When WInNaF$_{6}$ [P-31c] is calculated with r²SCAN+U, the conduction-band effective mass along c is 28 m₀.
When ThLi$_{4}$Se$_{4}$ [C2/m] is calculated with r2SCAN, the conduction-band effective mass along b is 0.64 m₀ and the electron effective mass along a is 1.3 m₀.